Computed values

Calculations on a surface Si atom (bonded to 4 Ni and Si, and to O of the adsorbate; level with the adsorbate-free surface's top heavy atom) beside intact adsorbed MeOH on clean NiSi(010) slab (Miller indices referred to the Pnma cell with b shortest) (surface concentration Γ = 0.89 nm⁻²) with r²SCAN+rVV10 (remark: the thin slab distorts; the surface is metastable, as it has a lower form) yield a shortest Si–Ni bond of 2.23 Å, a maximum Si–Ni bond length of 2.42 Å, an internuclear distance of the silicon-silicon bond of 2.45 Å and a substrate–adsorbate bond distance d(Si–O) of 1.86 Å.